{"compound": "the gas-phase dissociative ionization e⁻ + Ti(NMe2)(OH) → Ti(OH) + NMe2⁺ + 2 e⁻", "method": "r2SCAN-D4//ωB97X-D3(BJ)", "remark": "not checked against measurements; a ground state's spin is unsure; the ion is taken intact, though it has a lower isomer", "reaction threshold energy from thermochemistry at 0 K [eV]": 12.15}
{"compound": "gas-phase electron-impact dissociative ionization e + BBr2I → BBrI⁺ + Br + 2e", "method": "B2GP-PLYP-D3(BJ)//ωB97X-D3(BJ)", "remark": "not checked against measurements", "reaction threshold energy from thermochemistry at 0 K [eV]": 11.03}
{"compound": "the gas-phase dissociative electron attachment e⁻ + SiH2(OEt) → SiH(OEt) + H⁻", "method": "ωB97M-V//ωB97X-D3(BJ)", "remark": "not checked against measurements", "reaction threshold energy from thermochemistry at 0 K [eV]": 1.41}
{"compound": "gas-phase dissociative electron attachment e⁻ + RhMeF2 → RhMeF + F⁻", "method": "B2GP-PLYP-D3(BJ)//ωB97X-D3(BJ)", "remark": "not checked against measurements", "reaction threshold energy from thermochemistry at 0 K [eV]": 0.62}
{"compound": "electron-impact fragmentation of TeO2Br gas into the cation TeO2⁺ and the atomic anion Br⁻", "method": "CCSD(T)//ωB97X-D3(BJ)", "remark": "not checked against measurements; spin-contaminated", "reaction threshold energy from thermochemistry at 0 K [eV]": 8.22}
{"compound": "the gas-phase dissociative electron attachment e⁻ + AlCl2(NCO) → AlCl(NCO) + Cl⁻", "method": "ωB97M-V//ωB97X-D3(BJ)", "remark": "not checked against measurements", "reaction threshold energy from thermochemistry at 0 K [eV]": 1.52}
{"compound": "fragmentation of an isolated TaCl3(OH) molecule into TaCl3⁻ and OH upon electron attachment", "method": "PBE0-D3(BJ)//ωB97X-D3(BJ)", "remark": "not checked against measurements; a ground state's spin is unsure", "reaction threshold energy from thermochemistry at 0 K [eV]": 3.43}
{"compound": "gas-phase dissociative ionization e⁻ + SiH2Et2 → SiHEt2 + H⁺ + 2 e⁻", "method": "ωB97M-V//ωB97X-D3(BJ)", "remark": "not checked against measurements", "reaction threshold energy from thermochemistry at 0 K [eV]": 17.46}
{"compound": "gas-phase dissociative electron attachment e⁻ + RuMeF2 → RuF2 + CH3⁻", "method": "PBE0-D3(BJ)//ωB97X-D3(BJ)", "remark": "not checked against measurements", "reaction threshold energy from thermochemistry at 0 K [eV]": 2.08}
{"compound": "Fe(OH) + O⁺ + 2e⁻ channel in the electron ionization of gas-phase FeO(OH)", "method": "PBE0-D3(BJ)//ωB97X-D3(BJ)", "remark": "not checked against measurements; a ground state's spin is unsure", "reaction threshold energy from thermochemistry at 0 K [eV]": 18.21}
{"compound": "gas-phase dissociative electron attachment e⁻ + SiMe3(OPh) → SiMe3⁻ + OPh", "method": "r2SCAN-D4//ωB97X-D3(BJ)", "remark": "not checked against measurements", "reaction threshold energy from thermochemistry at 0 K [eV]": 3.35}
{"compound": "CF3⁻ formation from Si(CF3)F by gas-phase DEA with loss of neutral SiF", "method": "CCSD(T)//ωB97X-D3(BJ)", "remark": "not checked against measurements", "reaction threshold energy from thermochemistry at 0 K [eV]": 1.27}